DFT results

reaction CH3C(CH)C(CH)CH3* + O* → CH3C(C)C(CH)CH3* + OH* on the Ru(10-11) surface; RPBE//rev-vdW-DF2; Ea relative to separately adsorbed reactants 1.19 eV
Al(CH3)2* + MoO2Br2* → Al(CH3)2Br* + MoO2Br* on Mo(111); optB88-vdW//rev-vdW-DF2 (remark: the same calculation in rev-vdW-DF2 missed its lab check; the barrier may be too low, as DFT didn't follow the whole path); Ea relative to separately adsorbed reactants 0.54 eV
Langmuir–Hinshelwood step cyclo[CCH(O)CH2CH2CCHCH2CH2](a) + O(a) → cyclo[CCH(O)CH2CH2CCHCH2CH](a) + OH(a) over Rh(211); RPBE//rev-vdW-DF2; Ea relative to separately adsorbed reactants 1.48 eV
reaction Ir(CH2CHCH2)(CO)3* + O* → Ir(CH2CCH2)(CO)3* + OH* on the Ir(111) surface; RPBE//rev-vdW-DF2 (remark: a bond is so stretched that an adsorbate may be little more than its pieces; a ligand is bound by another atom than usual; the barrier may be far too high, as the path may not begin at the reactant's lowest pose); Ea relative to separately adsorbed reactants 1.70 eV